{"compound": "Hf₅Sn₃", "space_group": "P6₃/mcm", "method": "r2SCAN", "Re ε_r at 633 nm wavelength": 9.0, "optical dielectric constant (imaginary part, 633 nm)": 27}
{"compound": "PtSbSr", "space_group": "I4₁md", "method": "r2SCAN+rVV10", "formation energy [eV atom⁻¹]": -1.06}